Formula  Symmetry  System  Theory  Result
YSc4InN6  P4mm  -  GGA-PBEsol  crystal density 5.389 g/cm^3; nearest-neighbor distance averaged over all atoms 2.216 angstrom; a-axis length 3.233 angstrom; lattice parameter c 13.78 angstrom; ⟨dNN⟩ (In site, 6-fold coordination) 2.344 angstrom
LuReNiAl  F-43m  +2.4% biaxial strain in the (001) plane  PET-MAD-S 1.6 (machine-learned potential)  energy difference ΔE with respect to the unstrained lattice 10.72 meV/atom; mean in-plane stress (negative in compression) 4.557 GPa
δ2-MoN  -  +2.25% biaxial strain in the (0001) plane  LDA  near-Fermi-level density of states (DOS, window half-width ≈ 0.2 eV) 0.462 states/eV per atom; Fermi-surface average of vF 6.843 10⁵ m/s
rock-salt MgS  Fm-3m  +2.25% biaxial strain in the (111) plane  PBE+D3(BJ)  harmonic mean of the directional hole effective masses 0.491 m_e; energy difference ΔE with respect to the unstrained lattice 9.004 meV/atom; mean in-plane stress (negative in compression) 3.660 GPa